When N on O's site in amorphous In-Ga-Zn oxide (In:Ga:Zn = 2:1:3) (mean over sites) is calculated with HSE06 (relaxed in HSE06) (remark: a learned potential made the glass; not checked against measurements, and a related check on crystals missed), the transition level below conduction band (+1/0) is 0.57 eV, the transition level below conduction band (0/-1) is 0.63 eV, the transition level above valence band (+1/-1) is 1.63 eV, the transition level above valence band (+1/0) is 1.67 eV and the transition level above valence band (0/-1) is 1.61 eV.
We ran ωB97M-V//r2SCAN+rVV10 on SF6 on clean AlN(10-10) (coverage 1.08 per nm², reacted: split into SF3 (on N) and 3 × F (on Al), 3 S-F bonds opened) (remark: not checked against measurements; other products may be lower) and found that its reactive adsorption energy from the gas (negative if exothermic) is -5.55 eV.
When the process RuF2(g) + e⁻ → RuF(g) + F⁺(g) + 2e⁻ is calculated with PBE0-D3(BJ)//ωB97X-D3(BJ) (remark: not checked against measurements), the thermochemical threshold energy at 0 K is 22.58 eV.
We ran PBE0-D3(BJ)/SMD//B3LYP-D4 with no outer waters on C2H3N4⁻ binding to [In(H2O)6]³⁺ in water (giving [In(C2H4N4)(OH)(H2O)4]²⁺ + H2O) (ligand, in any protonation state: 3-amino-1,2,4-triazole) (remark: the same calculation in ωB97M-V/SMD missed its lab check; the method's mean absolute error on like measurements is 8.8 log units) and found that its log10 of the binding constant at 25 °C is 23.5.
When gas-phase cleavage of the parent ion POF3⁺ into the fragment ion PF3⁺ and atomic O is calculated with ωB97M-V//ωB97X-D3(BJ) (remark: not checked against measurements), the dissociation energy at 0 K is 4.44 eV.
We ran LAK on r2SCAN geometries on an O atom (bonded to 4 In; 2.69 Å from the defect) at interstitial H (charge -1; as a hydroxyl; nearest metals Zn at 2.4 Å, Zn at 2.4 Å, In at 2.6 Å, In at 2.7 Å and In at 2.9 Å) in amorphous indium gallium zinc oxide with an atomic ratio of In:Ga:Zn = 3:1:2 (remark: such values missed their lab check; a learned potential made the glass; the structure isn't a minimum in HSE06; it may ionize in a larger cell; metals trap two of the electrons, and in HSE06 such forms are almost never as stable as charge +1; includes a lasting rearrangement of the glass) and found that its quadrupole coupling C_Q of ¹⁷O is 2.70 MHz.
When HF-induced splitting of VO(OH)2-OVO(OH)2 (V2O5 model cluster) at its V–O bond with H3O⁺ as co-reactant under aqueous conditions (pathway with the new ligand coordinating to the metal first, 3 additional explicit waters, preformed etchant complex at 1 mol/L) is calculated with ωB97M-V/SMD//B3LYP-D4 (remark: this method missed its lab check; includes the metal's uptake of water; the metal may hold too few waters; forms with a further bridge, which can be much lower, were left out), the Gibbs energy of the reactant complex relative to the separated reactants (25 °C) is 28.3 kJ/mol, the Gibbs energy of the first transition state relative to the separated reactants (V-F forms and H transfer, 25 °C) is 43.7 kJ/mol, the Gibbs energy of the first intermediate relative to the separated reactants (with the bond whole and a new group other than water on the metal, 25 °C) is 11.0 kJ/mol, the Gibbs energy of the second transition state relative to the separated reactants (H transfer, 25 °C) is 32.4 kJ/mol, the Gibbs energy of the second intermediate relative to the separated reactants (with the bond whole and a new group other than water on the metal, 25 °C) is 31.1 kJ/mol and the Gibbs energy of the third transition state relative to the separated reactants (V-O breaks, 25 °C) is 44.8 kJ/mol.
We ran HSE06 on r2SCAN geometries on an O atom (bonded to 1 In, 1 Ga and 2 Zn; 2.90 Å from the defect) at an O vacancy holding one H (charge -1; as H on metal; the missing O was bonded to 1 Ga and 3 Zn; nearest metals Zn at 2.0 Å, Ga at 2.2 Å, Zn at 2.5 Å, Zn at 2.5 Å and Zn at 2.7 Å) in amorphous InGaZnO4 of low density (5.53 g/cm³) (remark: such values missed their lab check; a learned potential made the glass; it may ionize in a larger cell; metals trap two of the electrons, and in HSE06 such forms are almost never as stable as charge +1) and found that its quadrupole coupling C_Q of ¹⁷O is -2.44 MHz.